Computed values

Calculations on the aqueous reaction of water with the SiO2 model cluster Si(OH)3-OSi(OH)3 that breaks the Si–O bond (1 further explicit water, in pure water, associative path) with PBE0-D3(BJ)/SMD//B3LYP-D4 (remark: this method missed its lab check) yield a Gibbs free energy of the reactant complex relative to the separated reactants at 25 °C of -2.0 kJ mol⁻¹, an activation free energy from the separated reactants to the first transition state (Si–O bond formation) at 25 °C of 60.7 kJ mol⁻¹, a ΔG(separated reactants → intermediate adduct) at 25 °C of 59.2 kJ mol⁻¹, a G(TS2) − ΣG(isolated reactants) for Si–O bond breaking with 2 H transfers at 25 °C of 104.3 kJ mol⁻¹ and a relative Gibbs energy of the post-reaction complex (25 °C, separated reactants as zero) of 14.8 kJ mol⁻¹. With ωB97M-V/C-PCM//B3LYP-D4, we obtain for the aqueous cleavage of the Ge-Ge bond of Ge(GeH3)(OH)2-GeH3 (a cluster model of germanium) by F⁻ (3 further explicit waters, etchant at 1 mol/L, direct path with no adduct) (remark: this method missed its lab check) a Gibbs free energy of the reactant complex relative to the separated reactants at 25 °C of 25.2 kJ mol⁻¹, a Gibbs energy at 25 °C of transition state 1 (Ge–F formation with Ge–Ge scission) with respect to the infinitely separated reactants of 87.7 kJ mol⁻¹, a Gibbs free energy change from the separated reactants to the bond-cleaved intermediate bearing a new group on the central atom at 25 °C of 84.1 kJ mol⁻¹, a Gibbs free energy of the second transition state (H transfer) relative to the separated reactants at 25 °C of 99.1 kJ mol⁻¹ and a relative Gibbs energy of the post-reaction complex (25 °C, separated reactants as zero) of 35.7 kJ mol⁻¹. With r²SCAN-D4/SMD//B3LYP-D4, we obtain for the splitting of the germanium–hydrogen bond of Ge(SiH3)(OH)2–H (a cluster mimicking SiGe) by the OH⁻ anion in water (3 additional explicit water molecules, 1 M etchant, associative mechanism) (remark: this method missed its lab check) a Gibbs free energy of the reactant complex relative to the separated reactants at 25 °C of 5.4 kJ mol⁻¹, a ΔG at 25 °C from the separated reactants to the first transition state (Ge–O bond formation with hydrogen transfer) of 19.1 kJ mol⁻¹, a G(first intermediate, adduct) − G(separated reactants) at 25 °C of 17.2 kJ mol⁻¹, a Gibbs free energy of TS2 (Ge–H bond cleavage) relative to the separated reactants at 25 °C of 75.3 kJ mol⁻¹, a Gibbs energy of the 2nd intermediate with respect to the infinitely separated reactants at 25 °C (bond ruptured, new group attached to the centre) of 66.9 kJ mol⁻¹ and a Gibbs energy ΔG of transition state 3 (hydrogen transfer step) with respect to infinitely separated reactants at 25 °C of 65.7 kJ mol⁻¹. Calculations on the aqueous cleavage of the Si-O bond of Si(CH(CH3)2)(OH)2-OSiH3 (a cluster model of a low-k film or a silane's monolayer) by acid hydrolysis with H3O⁺ (3 additional explicit water molecules, 1 M etchant, associative mechanism) with ωB97M-V/C-PCM//B3LYP-D4 (remark: this method missed its lab check; probably too high, as the hydronium must stay beside the bond) yield a Gibbs free energy of the reactant complex relative to the separated reactants at 25 °C of 32.3 kJ mol⁻¹, a ΔG(separated reactants → intermediate adduct) at 25 °C of 95.4 kJ mol⁻¹ and a relative Gibbs energy of the post-reaction complex (25 °C, separated reactants as zero) of 47.0 kJ mol⁻¹. With ωB97M-V/C-PCM//B3LYP-D4, we obtain for Ge-Si bond breaking by F⁻(aq) in SiGe modeled as a GeH(GeH3)2-SiH3 cluster (direct reaction in 1 M etchant without forming an adduct, 3 extra explicit solvent waters) (remark: this method missed its lab check) a Gibbs free energy of the reactant complex relative to the separated reactants at 25 °C of 44.1 kJ mol⁻¹, a Gibbs energy of the first intermediate relative to the separated reactants (with the bond broken and a new group on the center, 25 °C) of 164.0 kJ/mol, a Gibbs energy of the 2nd intermediate with respect to the infinitely separated reactants at 25 °C (bond ruptured, new group attached to the centre) of 164.5 kJ mol⁻¹, a Gibbs energy ΔG of transition state 3 (hydrogen transfer step) with respect to infinitely separated reactants at 25 °C of 174.2 kJ mol⁻¹ and a relative Gibbs energy of the post-reaction complex (25 °C, separated reactants as zero) of 62.8 kJ mol⁻¹. Calculations on the aqueous cleavage of the Ti-N bond of Ti(NH2)3-NHTi(NH2)3 (a cluster model of a nitrogen-rich nitride of Ti) by H3PO4 (microsolvated by 3 extra waters, 1 mol/L etchant, metal binds the entering ligand first) with LC-ωPBE-D3(BJ)/SMD//B3LYP-D4 (remark: this method missed its lab check; includes the metal's uptake of water; the metal may hold too few waters; forms with a further bridge, which can be much lower, were left out) yield a Gibbs free energy of the reactant complex relative to the separated reactants at 25 °C of -423.0 kJ mol⁻¹, a Gibbs energy with respect to the infinitely separated reactants of the intermediate with the bond intact and a new group other than water coordinated to the metal at 25 °C of -486.0 kJ mol⁻¹ and a relative Gibbs energy of the post-reaction complex (25 °C, separated reactants as zero) of -589.3 kJ mol⁻¹. With r²SCAN-D4/SMD//B3LYP-D4, we obtain for Zn-O bond cleavage in Zn(OH)(H2O)2-OIn(OH)2(H2O) (a cluster model for In, Ga, Zn or Sn oxides such as IGZO or ITO) by OH⁻ in aqueous solution (3 additional explicit water molecules, 1 M etchant, hydrolysis) (remark: this method missed its lab check; includes the metal's uptake of water; the metal may hold too few waters; forms with a further bridge, which can be much lower, were left out) a Gibbs free energy of the reactant complex relative to the separated reactants at 25 °C of -49.6 kJ mol⁻¹, a transition-state Gibbs energy with respect to the separated reactants (Zn–O scission, 25 °C) of 1.0 kJ mol⁻¹ and a relative Gibbs energy of the post-reaction complex (25 °C, separated reactants as zero) of -25.8 kJ mol⁻¹. With LC-ωPBE-D3(BJ)/SMD//B3LYP-D4, we obtain for the aqueous cleavage of the Al-O bond of Al(OH)2(H2O)-OAl(OH)2(H2O) (a cluster model of Al2O3) by Cl⁻ (3 further explicit waters, etchant at 1 mol/L, a path on which the metal first binds the new group) (remark: this method missed its lab check; includes the metal's uptake of water; the metal may hold too few waters; forms with a further bridge, which can be much lower, were left out) a Gibbs free energy of the reactant complex relative to the separated reactants at 25 °C of -6.6 kJ mol⁻¹, an activation free energy from the separated reactants to the first transition state (Al–Cl bond formation) at 25 °C of 11.9 kJ mol⁻¹, a Gibbs energy with respect to the infinitely separated reactants of the intermediate with the bond intact and a new group other than water coordinated to the metal at 25 °C of 3.8 kJ mol⁻¹, a Gibbs free energy of TS2 (Al–O bond cleavage) relative to the separated reactants at 25 °C of 35.5 kJ mol⁻¹ and a relative Gibbs energy of the post-reaction complex (25 °C, separated reactants as zero) of 17.1 kJ mol⁻¹. With r²SCAN-D4/SMD//B3LYP-D4, we obtain for H3PO4 attack in aqueous solution that breaks the Si–Si bond of the silicon model compound SiH3-SiH3 (direct reaction in 1 M etchant without forming an adduct, 3 extra explicit solvent waters) (remark: this method missed its lab check) a Gibbs free energy of the reactant complex relative to the separated reactants at 25 °C of 32.5 kJ mol⁻¹, a Gibbs energy of activation Δ‡G at 25 °C referenced to the separated reactants (Si–O bond making, Si–Si bond breaking, 2 hydrogen transfers) of 126.6 kJ mol⁻¹ and a relative Gibbs energy of the post-reaction complex (25 °C, separated reactants as zero) of -45.4 kJ mol⁻¹. With r²SCAN-D4/SMD//B3LYP-D4, we obtain for the splitting of the silicon model compound Si(OH)3-SiH3 at the Si-Si bond by NH3 in water (3 additional explicit water molecules, 1 M etchant, associative mechanism) (remark: this method missed its lab check) a Gibbs free energy of the reactant complex relative to the separated reactants at 25 °C of 4.0 kJ mol⁻¹, an activation free energy from the separated reactants to the first transition state (Si–N bond formation) at 25 °C of 49.1 kJ mol⁻¹, a G(first intermediate, adduct) − G(separated reactants) at 25 °C of 42.9 kJ mol⁻¹, a ΔG_TS2 (Si-Si breaking, T = 25 °C, relative to the free reactants) of 96.5 kJ mol⁻¹, a Gibbs energy of the 2nd intermediate with respect to the infinitely separated reactants at 25 °C (bond ruptured, new group attached to the centre) of 70.9 kJ mol⁻¹ and a Gibbs energy ΔG of transition state 3 (hydrogen transfer step) with respect to infinitely separated reactants at 25 °C of 67.2 kJ mol⁻¹. Calculations on Si–O bond rupture in SiH3-OH on reaction with H3PO4 in aqueous medium (3 additional explicit water molecules, 1 M etchant, associative mechanism) with PBE0-D3(BJ)/SMD//B3LYP-D4 (remark: this method missed its lab check) yield a Gibbs free energy of the reactant complex relative to the separated reactants at 25 °C of 8.3 kJ mol⁻¹, a Gibbs free energy of the first transition state (Si-O bond formation and 2 H transfers) relative to the separated reactants at 25 °C of 54.8 kJ mol⁻¹, a ΔG(separated reactants → intermediate adduct) at 25 °C of 27.4 kJ mol⁻¹ and a relative Gibbs energy of the post-reaction complex (25 °C, separated reactants as zero) of 1.5 kJ mol⁻¹. Calculations on the aqueous cleavage of the Si-F bond of Si(OH)2F-F by OH⁻ (3 further explicit waters, etchant at 1 mol/L, associative path) with ωB97M-V/SMD//B3LYP-D4 (remark: this method missed its lab check) yield a Gibbs free energy of the reactant complex relative to the separated reactants at 25 °C of -36.0 kJ mol⁻¹, a ΔG at 25 °C from the separated reactants to the first transition state (Si–O bond formation with hydrogen transfer) of 18.1 kJ mol⁻¹, a ΔG(separated reactants → intermediate adduct) at 25 °C of -57.9 kJ mol⁻¹, a Gibbs free energy of TS2 (Si–F bond cleavage) relative to the separated reactants at 25 °C of -37.3 kJ mol⁻¹ and a relative Gibbs energy of the post-reaction complex (25 °C, separated reactants as zero) of -51.6 kJ mol⁻¹.